{"formula": "2H-aluminum nitride", "case": "(O_N + O_N) complex, charge +1, spin 1/2, about Cs symmetry, nucleus: Al with 3 N at 1.85 to 1.88 Å and 1 O at 1.87 Å, 3.21 Å from the atom with the most spin, mean of 2 alike", "xc": "r2SCAN on HSE06 geometries", "remark": "this charge is never the stable one; the isotropic part lacks core polarization", "isotropic hyperfine parameter a for ²⁷Al [MHz]": 27.5, "²⁷Al anisotropic hyperfine constant b (A∥ = a + 2b) [MHz]": 1.73}
{"formula": "alpha-alumina", "case": "(Ca_Al + H_i) complex, charge +1, spin 1/2, about C1 symmetry, nucleus: Al with 6 O at 1.85 to 1.98 Å, 1.87 Å from the atom with the most spin", "xc": "HSE", "remark": "the isotropic part lacks core polarization", "isotropic hyperfine parameter a for ²⁷Al [MHz]": -12.8, "²⁷Al anisotropic hyperfine constant b (A∥ = a + 2b) [MHz]": 0.79}
{"formula": "diamond (carbon)", "case": "(Al_C + O_C) complex, charge 0, spin 1/2, about Cs symmetry, nucleus: Al with 1 O at 1.71 Å and 3 C at 1.77 to 1.80 Å, part of the defect, 2.66 Å from the atom with the most spin", "xc": "DD-PBE0 on HSE06 geometries", "remark": "the isotropic part lacks core polarization", "isotropic hyperfine parameter a for ²⁷Al [MHz]": -3.06, "²⁷Al anisotropic hyperfine constant b (A∥ = a + 2b) [MHz]": 1.29}
{"formula": "tetragonal germanium dioxide", "case": "(Al_Ge + Si_Ge) complex, charge 0, spin 1/2, about Cs symmetry, nucleus: Al with 6 O at 1.84 to 2.01 Å, part of the defect, 2.01 Å from the atom with the most spin", "xc": "HSE", "remark": "the isotropic part lacks core polarization", "isotropic hyperfine parameter a for ²⁷Al [MHz]": -12.6, "²⁷Al anisotropic hyperfine constant b (A∥ = a + 2b) [MHz]": 0.90}